Computed values

Within r²SCAN, the (010) surface of Y5Co5Ga [Cmcm] (ending in 3 Y over 2 Co) is found to have a surface energy per unit area of 1.01 J/m². An excess electron self-trapped as a small polaron in Zn₂SeS [P-4m2, No. 115] was studied in r²SCAN (remark: no self-trapped carrier was found), where its self-trapping energy equals 0.00 eV. Within r²SCAN, neutral V_Al in δ-Ni₂Al₃ (1a site (0, 0, 0), Al-rich conditions) is found to have an E_f (unrelaxed) of 3.35 eV and a change in total magnetic moment of 0.0 Bohr magnetons. Ge migration by the vacancy mechanism in Al2O3 (θ-phase, on Al's site, paired with a vacancy of Al, charge -2) was studied in r²SCAN (remark: this method missed its lab check), where its [0 1 0] migration barrier equals 3.01 eV. Within r²SCAN, migration of the Pt interstitial in anatase TiO₂ [I4₁/amd, No. 141] (doubly positive) is found to have an Em (3D) of 1.69 eV. a (100)-oriented CuGaSnS₄ surface [I-4, No. 82] (top layer half a plane of S, then half a plane of S and CuGaSn) was studied in r²SCAN, where its energy of filled surface states above the top of the valence band equals 0.54 eV, its depth of empty surface states below the conduction band minimum equals 0.40 eV and its half the trace of the surface stress tensor (tensile positive) equals 0.1 N/m. Within PBE0, the Mg_B-B_N complex in h-BN [P6₃/mmc, No. 194] (remark: B_N(+1) may not be converged) is found to have a binding energy of the complex for B_N[1+] + Mg_B[1+] ⇌ (B_N–Mg_B)[2+] (positive = bound) of 6.51 eV. Within HSE06, Al on La's site next to N on O's site in hexagonal La2O3 [P-3m1] (remark: the host may rearrange around Al_La–N_O(+7); Al_La–N_O(+7) may not be converged) is found to have a metastable (7+/6+) transition level above the valence band of 0.95 eV and a metastable (7+/6+) transition level below the conduction band of 4.35 eV. Within r²SCAN, a (111)-oriented half-Heusler DyNiBi surface (top layer Dy, then Ni, from the bulk band edges) (remark: 4f levels left out) is found to have a valence band maximum below the vacuum level of 3.04 eV. Within r²SCAN, neutral V_S in Zn₄Se₃S [R3m, No. 160] (S-rich chemical potentials) is found to have an E_form of 4.01 eV. Within r2SCAN+rVV10, a (10-1)-oriented Ba₂Cu₂HfSe₅ surface [C2/m, No. 12] (top layer Cu, then Se) is found to have a surface relaxation Δz of the outer Cu atoms (relative to the slab center, outward positive) of -0.49 angstrom. P migration by the interstitial mechanism in ZnO (wurtzite, charge +3) was studied in r²SCAN (remark: In r2SCAN a form with the displaced host atom further from the guest, or the host further rearranged, lies up to 0.3 eV below the lowest compact form; At the lowest form or the saddle a carrier is only weakly bound, and spreads over much of the supercell; this method missed its lab check), where its migration energy barrier Em within the (0 0 1) plane equals 1.37 eV.